L12 NbRu3 in Pm-3m, V substituting for Nb, 1 in 8 / r2SCAN+SOC (remark: doubtful: it includes the strain energy of another functional's geometry) / substitution energy E_sub: 0.3 eV
(11-20)-oriented NaYTl2Cl6 surface in R-3, no. 148, film 3.8 angstroms in thickness / DFT-HSE06 / mean nearest-neighbour distance: 2.640 Å / film thickness t from the outermost nuclear positions: 2.369 Å / min. internuclear distance: 2.521 Å
B3PAsSb in Cm, (010) surface, 6.8 Å film / MS1 / E_vac − E_CBM: 4.6 eV
AgTaO3 in R-3c, no. 167 / DFT-r2SCAN / calculated width of the largest electronic gap close to EF: 2.232 eV / calculated electronic gap between occupied and empty levels: 2.232 eV
(001)-oriented PdGa surface in P213, no. 198, film 9.8 angstroms in thickness / DFT-HSE06 (remark: doubtful) / WF: 4.4 eV
CaNi4Sb2 in P42/mnm, no. 136 / rMS-RPBEl (remark: doubtful: it includes the strain energy of another functional's geometry) / E_form: -0.3 eV per atom
Na2H2Cl3F in Pm, no. 6 / DFT (LDA) / conduction-band effective mass: 0.45 m₀
ScZr2P in Cmcm, Sb substituting for P, 1 in 6 / r2SCAN+SOC / D(E) averaged from about 0.4 eV below to about 0.4 eV above EF: 0.822 states/eV per atom
(110)-oriented Sc2RuPd surface in P4/mmm, no. 123, film 6.8 angstroms in thickness / DFT-r2SCAN / WF: 4.1 eV
corundum-type V2O3 in R-3c, (10-11) surface, 7.9 Å film / r2SCAN+D3(BJ) / D(E) averaged from about 0.2 eV below to about 0.2 eV above EF: 0.310 states/eV per atom / DOS spin polarization near EF: 100 % / largest single-site spin moment (m_max): 1.792 μB
Sc2TiRu3Si3 in Cm, no. 8 / DFT-r2SCAN / a-axis lattice constant: 6.808 Å / b: 11.70 Å / c-axis length: 3.365 Å
stannite-type Cu2HgSiTe4, Sn incorporated on the Hg sublattice (SnHg), substitution level 1/4 / DFT-HSE06 / calculated electronic gap between occupied and empty levels: 0.000 eV / largest single-site spin moment (m_max): 0.000 μB
LiCa2NTe in P4/mmm, no. 123, Co incorporated on the Li sublattice (CoLi), substitution level 1/6 / DFT-HSE06 (remark: doubtful: it includes the strain energy of another functional's geometry) / substitution energy E_sub: 0.6 eV
InSbSe in Pm, no. 6, isolated sheet, layer count 1 / PBEsol+D3 / conduction-band effective mass: 0.19 m₀
ScHfPt in Pnma, no. 62, neutral O interstitial defect (O_i), supercell size: 24 atoms / DFT-PBEsol / D(E) averaged from about 0.4 eV below to about 0.4 eV above EF: 0.684 states/eV per atom
HfCoSi in P4/nmm, neutral Hf vacancy, 24-atom cell / DFT-r2SCAN / avg. 1NN radial relaxation around the defect (+ outward, − inward): -0.018 Å / largest displacement of a host atom: 0.109 Å
Sr2Ir4CuSb3 in P-4m2, no. 115 / DFT-r2SCAN / average volume per atom: 21 Å^3/atom
(010)-oriented Rb2In2As2O surface in C2/m, no. 12, film 4.3 angstroms in thickness / DFT-PBEsol / specific surface energy: 0.5 J/m2
(010)-oriented Mg2CdZnO4 surface in Cm, no. 8, film 8.3 angstroms in thickness / DFT-PBEsol / calculated lowest direct bandgap: 1.628 eV
K2TiNbO6 in P4mm, no. 99, neutral vacant O site (VO) (site 4 of 4), supercell size: 30 atoms / DFT-PBEsol / D(E) averaged from about 0.4 eV below to about 0.4 eV above EF: 0.317 states/eV per atom / net magnetic moment of the simulation cell (spin only): 0.000 μB / largest single-site spin moment (m_max): 0.000 μB
α-KB3H8, Al incorporated on the B sublattice (AlB) (4-fold site), substitution level 1/12 / ωB97X / calculated width of the largest electronic gap close to EF: 11.81 eV / calculated electronic gap between occupied and empty levels: 11.81 eV
TaMoS2Se2 in P2/m, no. 10, isolated sheet, layer count 1 / DFT-r2SCAN (remark: doubtful) / WF: 6.0 eV
Pu2TaRh9 in P-3m1 / WC (remark: doubtful: it includes the strain energy of another functional's geometry) / mixing energy relative to PuRh3 and TaRh3 in the Pm-3m structure: 15.07 meV atom⁻¹
L12 TiPd3 in Pm-3m, Pt substituting for Pd, 8.33% Pt / DFT-r2SCAN / a-axis lattice constant: 3.895 Å / mean distance between the dopant and its 12 nearest neighbours: 2.753 Å / ΔV/V (per-atom volumes): 0.183 %